First-principles data

At the LDA level, neutral Nb_i in ScPb2NbO6 (space group Amm2) (30-atom cell) (remark: doubtful) shows a total spin magnetic moment of the cell of 0.292 Bohr magnetons and a maximum spin magnetic moment on a single atom of 0.079 Bohr magnetons.
At the r2SCAN level, neutral V_N (site 8 of 8) in SnGe3Si2N8 (space group Pm) (28-atom cell) (remark: doubtful) shows a total spin magnetic moment of the cell of 0.417 Bohr magnetons and a maximum spin magnetic moment on a single atom of 0.027 Bohr magnetons.